Simulation summary

At the r2SCAN+rVV10 level, Cs2SrCaBi2 in P21/m shows an energy of formation of -0.89 eV per atom.